- Al on Zn's site near the interface of amorphous HfO2 on amorphous InGaZn4O7, 2.3 Å into the amorphous InGaZn4O7 from interface 1: HSE06 hybrid DFT (remark: one site in one model; shallow levels aren't counted) only stable charge state within the gap of amorphous InGaZn<sub>4</sub>O<sub>7</sub> 1 e
- hydrogen interstitial near the heterointerface of an amorphous Al<sub>2</sub>O<sub>3</sub> film on amorphous InGaZn<sub>4</sub>O<sub>7</sub>, 3.9 Å into the amorphous InGaZn4O7 from interface 2, bonded to 1 O at charge +1, bonded to 1 In + 1 Zn at charge -1: HISS (remark: one site in one model; shallow levels aren't counted; includes a wider rearrangement of the stack; its depth differs with its charge) only stable charge state within the gap of amorphous InGaZn<sub>4</sub>O<sub>7</sub> 1 e